Crystal; Symmetry; Case; Method; Remark; Result
orthorhombic Tl2PdSe2(110); Pbam; top layer Tl, then Se; r²SCAN+rVV10; -; change in distance of the outermost Tl atoms from the slab midplane on relaxation -0.24 Å
cubic SrSi2(100); P4_332; top layer Si, then Sr; DFT (r2SCAN); -; change in distance of the outermost Si atoms from the slab midplane on relaxation -0.10 Å
orthorhombic ZrSnS3(100); Pnma; top layer Sn, then S (out of ZrS), S, Zr (out of ZrS) and S; r²SCAN+rVV10; -; change in distance of the outermost Sn atoms from the slab midplane on relaxation -0.12 Å
orthorhombic Sc2ZrN(001); Immm; top layer Sc, then ZrN; DFT (r2SCAN); -; change in distance of the outermost Sc atoms from the slab midplane on relaxation -0.06 Å
ThCr2Si2-type SrPd2Sb2(103); I4/mmm; top layer Pd, then Sb; DFT (r2SCAN); -; change in distance of the outermost Pd atoms from the slab midplane on relaxation -0.62 Å
L10 MnPd(100); -; top layer a half layer of Mn, then Pd; DFT (r2SCAN); -; change in distance of the outermost Mn atoms from the slab midplane on relaxation -0.10 Å
Zr2Co; I4/mcm; (110) surface, ending in half a plane of Zr over Zr; DFT (r2SCAN); -; change in distance of the outermost Zr atoms from the slab midplane on relaxation -0.36 Å
Heusler TmAu2In(110); Fm-3m; top layer TmAu2In, then TmAu2In; DFT (r2SCAN); -; "change in distance of the outermost Au atoms from the slab midplane on relaxation 0.02 Å; change in distance of the outermost Tm atoms from the slab midplane on relaxation -0.07 Å; change in distance of the outermost In atoms from the slab midplane on relaxation 0.14 Å"
monoclinic Ca5Si2N6(001); C2/m; top layer a half layer of Ca, then Si; DFT (r2SCAN); The ionisation energy lies outside the usual range, so it may be wrong; change in distance of the outermost Ca atoms from the slab midplane on relaxation -0.21 Å
Mg(BF4)F; C2/c; (100) surface, ending in F over MgBF3; DFT (r2SCAN); -; change in distance of the outermost F atoms from the slab midplane on relaxation 0.00 Å
MnCo2Al3; P4/mmm; (100) surface, ending in half a plane of MnCo2 over 3 Al; DFT (r2SCAN); -; "change in distance of the outermost Mn atoms from the slab midplane on relaxation 0.25 Å; change in distance of the outermost Co atoms from the slab midplane on relaxation 0.01 Å"
zinc blende MnSe(100); -; top layer a half layer of Mn, then Se; DFT (r2SCAN); -; change in distance of the outermost Mn atoms from the slab midplane on relaxation -2.53 Å
orthorhombic Y3Ga5(110); Pnma; top layer a half layer of Ga, then Y, Y, YGa, Ga, Ga, 2 Ga, Ga, Ga, YGa, Y, Y, 2 Ga and Y; DFT (r2SCAN); -; change in distance of the outermost Ga atoms from the slab midplane on relaxation -0.02 Å
KReO4; I41/a; (110) surface, ending in O over O; DFT (r2SCAN); -; change in distance of the outermost O atoms from the slab midplane on relaxation -0.07 Å
hexagonal La3FeSiS7(11-20); P6_3; top layer La, then La and S; DFT (r2SCAN); -; change in distance of the outermost La atoms from the slab midplane on relaxation -0.24 Å
rhombohedral Sc2HfN2(10-11); R-3m; top layer a half layer of Hf, then Sc; DFT (r2SCAN); -; change in distance of the outermost Hf atoms from the slab midplane on relaxation -0.20 Å
tetragonal KAgSe(001); P4/nmm; top layer K, then Se; r²SCAN+rVV10; -; change in distance of the outermost K atoms from the slab midplane on relaxation -0.01 Å
hexagonal YAuSi(10-12); P6_3/mmc; top layer AuSi, then 2 Y; DFT (r2SCAN); -; "change in distance of the outermost Au atoms from the slab midplane on relaxation -0.23 Å; change in distance of the outermost Si atoms from the slab midplane on relaxation -0.15 Å"
triclinic Y6IrI10(010); P-1; top layer I, then I and Y; r²SCAN+rVV10; -; change in distance of the outermost I atoms from the slab midplane on relaxation 0.04 Å
orthorhombic VIrSi(210); Pnma; top layer Si, then V; DFT (r2SCAN); -; change in distance of the outermost Si atoms from the slab midplane on relaxation -0.05 Å
Sr2CuF6; Cmce; (001) surface, ending in half a plane of F over 2 F and Sr2Cu; DFT (r2SCAN); -; change in distance of the outermost F atoms from the slab midplane on relaxation -0.17 Å
tetragonal Ca5MgIn4(110); P4/mmm; top layer Ca5MgIn4, then Ca5MgIn4; DFT (r2SCAN); -; "change in distance of the outermost Mg atoms from the slab midplane on relaxation -0.31 Å; change in distance of the outermost In atoms from the slab midplane on relaxation -0.12 Å"
monoclinic BeP2(001); C2/c; top layer BeP, then 2 P; DFT (r2SCAN); -; "change in distance of the outermost P atoms from the slab midplane on relaxation 0.03 Å; change in distance of the outermost Be atoms from the slab midplane on relaxation -0.30 Å"
tetragonal PrAsSe(100); P4/nmm; top layer PrAsSe, then PrAsSe; DFT (r2SCAN); -; "change in distance of the outermost Pr atoms from the slab midplane on relaxation -0.14 Å; change in distance of the outermost As atoms from the slab midplane on relaxation -0.11 Å; change in distance of the outermost Se atoms from the slab midplane on relaxation 0.23 Å"
palmierite-type Sr3V2O8(01-15); -; top layer O, then 2 O; DFT (r2SCAN); -; change in distance of the outermost O atoms from the slab midplane on relaxation 0.03 Å
sulvanite Cu3NbS4(100); P-43m; top layer a half layer of Cu, then 2 S; DFT (r2SCAN); -; change in distance of the outermost Cu atoms from the slab midplane on relaxation -0.28 Å
cubic YCu4In(100); F-43m; top layer a half layer of Y, then 2 Cu; DFT (r2SCAN); -; change in distance of the outermost Y atoms from the slab midplane on relaxation -0.23 Å
tetragonal LaRhC2(100); P4_1; top layer La2C, then Rh2C3; DFT (r2SCAN); -; change in distance of the outermost C atoms from the slab midplane on relaxation -0.03 Å
trigonal PdPt3Cu2(10-10); P-3m1; top layer PtCu, then PdPt; DFT (r2SCAN); -; "change in distance of the outermost Pt atoms from the slab midplane on relaxation -0.17 Å; change in distance of the outermost Cu atoms from the slab midplane on relaxation -0.35 Å"
orthorhombic Sc6RuZn5(100); Cmmm; top layer Sc6RuZn5, then Sc6RuZn5; DFT (r2SCAN); -; change in distance of the outermost Ru atoms from the slab midplane on relaxation -0.37 Å
triclinic C7H9Cl4Hg2NO(100); P-1; top layer H, then Cl, O, H, Cl, C, H and HgC3H3; r²SCAN+rVV10; -; change in distance of the outermost H atoms from the slab midplane on relaxation -1.08 Å
Ba3Bi2(PO4)4; C2/c; (100) surface, ending in Ba over O; DFT (r2SCAN); -; change in distance of the outermost Ba atoms from the slab midplane on relaxation -0.30 Å